DFT results

Compound & Case & Theory & Remark & Adsorption-induced vacuum level shift [eV] \\
\hline
Si2H6 adsorbed on Si(111), with one Cl on each top Si atom & coverage 0.87 per nm², intact & r2SCAN+rVV10 & at best metastable, as a reacted form is lower in r2SCAN+rVV10 & 0.03 \\